Q: What does LDA give for BiScSTe2 [R3m]?
A: The mean density of states in a window of roughly ±0.4 eV centred on EF is 0.246 states/eV per atom.

Task: estimate the revPBE result for the (10-10) face of LuF3 [P-3m1] (13.4 Å thick film).
Answer: ionization potential (IP) 8.67 eV